Computed values

With DFT (r2SCAN), we obtain for Ca2Pd3In5 (space group Cmc21) a ΔH$_{f}$ of -0.65 eV per atom.
Calculations on Ca2Zn2As3 (space group C2/m) with DFT (r2SCAN) yield an electron effective mass of 0.31 mₑ.
With DFT (r2SCAN), we obtain for PrNiIn (space group P-62m) an average imaginary part of the interband relative permittivity (800–2500 nm) of 31.
With DFT (r2SCAN), we obtain for La$_{3}$Rh$_{2}$Ge$_{4}$ (space group C2/m) a colour parameter L* of 73, a redness (a*) of -1, a b* value of -1 and a CIE 1976 a,b chroma of 2.